TS3 (Si–N bond cleavage, Si nitride model cluster Si(NH2)(OH)2-NHSiH3, aqueous HF2⁻ etchant), 3 further explicit waters, etchant at 1 mol/L, associative path; at this point: H transfer | B3LYP-D4/C-PCM | Si–N_LG distance (LG: leaving group): 1.999 Å | abs(ν_imag): 574 1/cm
Σ37 (750)[001] symmetric tilt grain boundary in bcc Nb | r2SCAN (remark: not checked against measurements) | work of separation per unit area: 3.84 J/m2
hydroxyl-covered monoclinic ZrO2(-111) with 4.5 bridged OH groups per nm², band of the O-H stretch of OH bonded to two Zr (5 modes per cell) at the reacting site before the step O-H* + HfCl4 → O-HfCl3* + HCl, in-plane cell area of 1.3 nm² | rev-vdW-DF2 | mean internuclear distance r of the bonds taking part in the stretch: 0.975 Å
RhSi [Pnma], interstitial H, another low site, H next to 2 Rh and 2 Si, 1.55 Å from the nearest ideal Rh site | r2SCAN | lowest of the three local vibrational mode energies of H (host atoms fixed): 30 meV | intermediate ħω of the three localized H modes in a rigid host lattice: 101 meV | highest of the three localised-mode energies of hydrogen (frozen host): 198 meV
amorphous In-Ga-Zn oxide (In:Ga:Zn = 2:1:1), O atom (bonded to 4 In; 2.73 Å from the defect) at an O vacancy (charge 0; the missing O was bonded to 3 In and 1 Zn; nearest metals Zn at 1.8 Å, In at 1.9 Å, In at 2.1 Å, In at 2.2 Å and In at 3.6 Å) | r2SCAN (remark: not checked against measurements; a learned potential made the glass; includes a lasting rearrangement of the glass; with the core hole its sign may differ) | initial-state O 1s binding energy relative to the average for oxygen in the defect-free film: 0.01 eV | initial-state contribution to the O 1s binding energy shift, referenced to the same atom with no defect present: 0.14 eV
Si(100)-(2×1) with every dimer capped by one OH and one H, the OH groups aligned on one side of the row, surface Si atom (bonded to H and 2 Si, and to C of the adsorbate; 1.4 Å below the adsorbate-free surface's top heavy atom) beside reacted hexafluoroacetylacetone (enol) (inserted into a surface Si-Si bond), areal coverage of 0.85 per square nanometer | PBEsol ΔSCF on r²SCAN+rVV10 geometries (remark: its lab check passed, but had no case like this; other products may be lower) | Si 2p3/2 BE (vs. E_vac of the adsorbate-free surface, one-point calibration to experiment): 104.31 eV | silicon 2p3/2 core-electron binding energy shift (ΔCEBE) from the same level in the substrate: 0.60 eV
W2B [I4/mcm], r2SCAN structure | r²SCAN + spin-orbit coupling + Boltzmann transport with a constant relaxation time (remark: the same calculation in r2SCAN missed its lab check on Hall coefficients for a constant mean free path; the lattice has imaginary phonons at 295 K in one or more functionals) | ordinary Hall coefficient for B ∥ a and ωcτ ≪ 1 at 295 K (RH < 0 for electrons): -3.16 ×10⁻¹⁰ m³/C | normal Hall coefficient at 295 K in a weak magnetic field parallel to c (negative for n-type conduction): -3.44 ×10⁻¹⁰ m³/C | ordinary Hall coefficient R0 in the weak-field limit at 295 K, averaged over directions (negative for electron-like carriers): -3.25 ×10⁻¹⁰ m³/C
gaseous SiF3(SH), name: trifluoro(sulfanyl)silane | ωB97M-V//ωB97X-D3(BJ) (remark: not checked against measurements) | VIE: 11.16 eV | IE_ad: 10.64 eV | adiabatic electron affinity EA_ad (anion fragments into a weakly bound complex): 0.01 eV
gas-phase reaction SiH2Cl2 + H2O → SiH2Cl(OH) + HCl | ωB97M(2)//PBE0-D3(BJ) (remark: not checked against measurements; the barrier from the reactants' complex may be much higher) | enthalpy of activation at 298 K (one step, relative to separated reactants): 61.1 kJ mol⁻¹
a-Al2O3, one Ar atom, closest guest–host pair Ar···O at 2.41 Å, in one cell's bottleneck, bounded by a ring of 5 Al plus 5 O and centred 1.87 Å from the nearest atom of the glass without the guest | rev-vdW-DF2 on r²SCAN+rVV10 geometries (remark: not checked against measurements; a learned potential made the glass; bonds of the glass change) | Ea for permeation (highest transition state on the easiest route through the glass vs. the free gas): 5.18 eV | diffusion activation energy ED (maximum along the most favourable pathway through the glass, measured from the most stable site): 4.23 eV
H_i in a-In-Ga-O (In:Ga = 3:1) | HSE06 (relaxed in HSE06) (remark: a learned potential made the glass; not checked against measurements) | σ(Em,min) over sites, proton hop to another O, q = +1: 0.22 eV
dissociation of adsorbed SiH4 into adsorbed SiH3 and H on (CH3)3CN-precovered Mo(110) (1.7 (CH3)3CN per nm²), in-plane cell area 1.75 nm² | r²SCAN+rVV10//rev-vdW-DF2 (remark: not checked against measurements; an adsorbed state may be short-lived; it may split as it lands) | ΔEr (each adsorbed species calculated separately): -0.40 eV
wolfram (W) [Im-3m], [111] tensile test at a constant confining pressure of 8 GPa, other stresses relaxed, stress and strain measured from the hydrostatically compressed state | RPBE (remark: not checked against measurements) | ideal tensile strength (first maximum of the true stress): 42.5 GPa | critical engineering strain εc at peak tensile stress: 25 %
Ru(PhEt)(chd) adsorbed on Ru(0001) precovered with 5.0 H per nm², 1.59 nm² cell, PhEt: ethylbenzene, chd: 1,3-cyclohexadiene | rev-vdW-DF2 (remark: the search may have missed a lower arrangement of the layer) | shortest adsorbate-to-substrate C–Ru bond distance: 2.22 Å | length of the longest C-C bond within the adsorbed species: 1.54 Å | longest Ru–C bond in the adsorbed species: 2.33 Å
bare TiN(100) surface, inhibitor layer of 1,2-ethanedithiol (bound by ethanedithiol → C2H5S2* + ½ H2), supercell area 1.78 nm², surface density 0.6 molecules per nm² | r²SCAN+rVV10 | vdW surface coverage fraction: 0.16 | maximum gap diameter, d_max: 12.1 Å | mean molecular height above the surface, measured to the topmost atom: 4.6 Å
an isolated pair of neutral Mg atoms, lowest electronic state found, the interaction energy over the bare nuclei's repulsion | scalar-relativistic r²SCAN (remark: not checked against measurements) | Coulomb screening factor for atoms 0.35 Å apart: 0.164 | Coulomb screening factor for atoms 0.4 Å apart: 0.135 | Coulomb screening factor for atoms 0.45 Å apart: 0.113 | Coulomb screening factor for atoms 0.5 Å apart: 0.0975 | Coulomb screening factor for atoms 0.6 Å apart: 0.0772 | Coulomb screening factor for atoms 0.7 Å apart: 0.0549
monoclinic hafnium dioxide [P21/c], substitutional nitrogen impurity at the oxygen site paired with an interstitial hydrogen atom (N_O–H_i), charge -1, spin 1/2, on the O site with 3 Hf at a mean 2.08 Å, about C1 symmetry, nucleus: O with 4 Hf at 2.11 to 2.26 Å, 2.2 Å from the atom with the most spin | PBEsol on HSE06 geometries (remark: this charge is never the stable one) | Fermi contact hyperfine coupling a_iso of ¹⁷O: 0.70 MHz | anisotropic part b of the ¹⁷O hyperfine interaction (A∥ = a_iso + 2b): -4.77 MHz | ¹⁷O CQ: -0.32 MHz | spin density integrated over the atom's Voronoi cell: 0.066 electrons
electron-induced dipolar dissociation of gaseous NiBr2 into Br⁻ and NiBr⁺ | B2GP-PLYP-D3(BJ)//ωB97X-D3(BJ) (remark: not checked against measurements; a ground state's spin is unsure) | 0 K thermochemical threshold energy: 8.96 eV
amorphous oxide with a metal composition of In:Ga:Zn = 1:3:6, Zn atom (bonded to 4 O; 3.79 Å from the defect) at an O vacancy holding one H (charge -1; as H on metal; the missing O was bonded to 1 In, 1 Ga and 2 Zn; nearest metals Ga at 1.9 Å, Zn at 2.0 Å, Zn at 2.3 Å, In at 2.9 Å and Zn at 3.5 Å) | r2SCAN (remark: not checked against measurements; a learned potential made the glass; it may ionize in a larger cell; metals trap two of the electrons, and in HSE06 such forms are almost never as stable as charge +1; without the cell's charged background, about 0.2 eV higher per unit of positive charge; with the core hole its sign may differ) | initial-state Zn 1s binding energy relative to the average for zinc in the defect-free film: 0.04 eV | initial-state contribution to the Zn 1s binding energy shift, referenced to the same atom with no defect present: -0.10 eV
thermally activated (plasma-free) ALD of WSi2 on tetragonal WSi2(112) with Si termination, half-cycles in the order W(CH3)6, Si2H6, doses: 10 Pa for 2 s then 100 Pa for 10 s, with 5 s purges | a mean-field microkinetic model on r²SCAN+rVV10//rev-vdW-DF2 (worse than guessing on published processes) (remark: this model missed its lab check; growth from the precursor alone may be false; the model has no sink for the precursor's carbon, so any that stays limits growth; saturation is unsure, as dense layers rebuild the surface; no growth of WSi2, with solid WC favoured; that may be false, as this functional puts deposition too far uphill; not yet steady) | net GPC (Si, 100 °C): 0.00 atoms/nm² | net GPC (W, 100 °C): 0.00 atoms/nm²
bare MgO(100) surface, top Mg atom (originally bonded to 5 O) carrying 1 HCOO (the surface has 1 H on its O atoms), surface area of 1.41 nm² per cell | r²SCAN+rVV10 | atoms-in-molecules (AIM) Bader charge of Mg: 1.75 e | total Bader charge on the ligands: -0.90 e | outward displacement of the Mg atom: 0.16 Å | bond length from the Mg atom to its nearest bonded surface atom: 2.01 Å | number of unbroken bonds between the Mg atom and the surface: 5
amorphous HfO2 between TiN(001) electrodes with 5.2 more O per nm², N atom (bonded to 1 N at 1.34 Å and 3 Ti at 1.95 to 2.03 Å; 2.7 Å from the defect's centre; in the electrode's outer plane) at interstitial O (2.3 Å into the electrode from the electrode's outer plane) in a stack | PBEsol ΔSCF on r²SCAN geometries (remark: atoms' shifts narrowly missed their lab check; one small model of the interface; the stack has a lower, rebuilt form; includes a wider rearrangement of the stack) | N 1s BE shift vs. the same atom without the defect: 0.94 eV | initial-state contribution to the N 1s core-level shift relative to the same atom without the defect: 0.60 eV | final-state (screening) contribution to the N 1s binding energy shift relative to the same atom in the defect-free structure: 0.34 eV
nickel monoaluminide (NiAl) [Pm-3m], tensile axis ∥ [211], all other σij = 0 | r2SCAN | separation of the neighboring nickel atoms pulled apart most under tensile loading to 12.5% strain: 3.310 Å | separation of the neighboring nickel atoms pulled apart most under tensile loading to 15% strain: 3.393 Å | separation of the neighboring nickel atoms pulled apart most under tensile loading to 17.5% strain: 3.470 Å | separation of the neighboring nickel atoms pulled apart most under tensile loading to 18.1% strain: 3.493 Å | separation of the neighboring nickel atoms pulled apart most under tensile loading to 18.8% strain: 3.515 Å | separation of the neighboring nickel atoms pulled apart most under tensile loading to 20% strain: 3.550 Å
gas-phase activation of HCl by Ir(Me-amd)(CO) to give the oxidative addition product IrH(Me-amd)Cl(CO), Me-amd: N,N'-dimethylacetamidinate | ωB97X-D3(BJ) | reaction entropy change ΔS at 298 K and a pressure of 1 bar: -148.6 J/(mol K) | zero-point energy correction to the reaction enthalpy: 8.8 kJ mol⁻¹
gaseous TaF4(OH) | PBE0-D3(BJ) | d_min(Ta-F), central atom to ligand: 1.850 Å | largest Ta-F separation between central Ta and a ligand F: 1.885 Å | central-atom-to-ligand Ta-O distance: 1.867 Å | IAO charge on the central Ta: 2.20 e | net Bader charge on the Ta center: 3.21 e
IrF5 adsorbed on Ir(211) | r²SCAN+rVV10//rev-vdW-DF2 (remark: the same calculation in rev-vdW-DF2 missed its lab check) | ΔE_ads (negative for stable adsorption): -5.21 eV | energy of formation from Ir(s), HF(g) and H2(g): 1.12 eV
interstitial O2 in a-InGaZnO with In:Ga:Zn = 2:3:1, εF at the CBM, chemical potential taken from O2 gas | HSE06 (relaxed in HSE06) (remark: a learned potential made the glass; not checked against measurements, and a related check on crystals missed; without dispersion) | standard deviation of the formation energy across sites adjacent to voids in charge state 0: 0.40 eV | standard deviation of the formation energy across sites adjacent to voids in charge state -1: 0.35 eV | standard deviation of the formation energy across sites adjacent to voids in charge state -2: 0.28 eV
CHCHCHCCH(ads) → CHCHCH(ads) + CHC(ads) on TaSi2(10-12) with Si termination | RPBE//rev-vdW-DF2 (remark: not checked against measurements) | ΔEr (each adsorbed species calculated separately): -0.69 eV
low-density amorphous InGaZnO4 (5.53 g/cm³), In atom (bonded to 5 O at 2.09 to 2.29 Å), quenched structure 1, no defects | LAK on r²SCAN geometries (remark: such values missed their lab check, which had only other elements; a learned potential made the glass; the sign means little, as η is near 1) | quadrupole coupling constant C_Q of ¹¹⁵In: -256 MHz
amorphous oxide with a metal composition of In:Ga:Zn = 5:1:6, O atom (bonded to 2 In and 2 Zn; 3.36 Å from the defect) at an O vacancy (charge +2; the missing O was bonded to 1 In and 3 Zn; nearest metals Zn at 1.8 Å, Zn at 2.4 Å, Zn at 2.5 Å, Zn at 2.9 Å and In at 3.2 Å) | r2SCAN (remark: not checked against measurements; a learned potential made the glass; without the cell's charged background, about 0.2 eV higher per unit of positive charge; with the core hole its sign may differ) | initial-state O 1s binding energy relative to the average for oxygen in the defect-free film: -0.22 eV | initial-state contribution to the O 1s binding energy shift, referenced to the same atom with no defect present: -0.13 eV
wurtzite GaN [P63mc], Ir on Ga's site, charge +2 | HSE06 (partly with r²SCAN force constants) + T-matrix (remark: not checked against measurements; the defect's scattering is probably a little low; a weak resonance can come from the cell's size; from a small supercell, whose images affect the defect strongly) | resonance frequency for phonon scattering: 2.6 THz
zinc blende GaN co-doped with 4.17% Ca and 4.17% Ti on the cation sites, fully relaxed, single Ga44Ca2Ti2N48 SQS | HSE06 on r²SCAN+rVV10 geometries (remark: this method missed its lab check) | computed VBM–CBM gap (counting any defect levels): 2.6 eV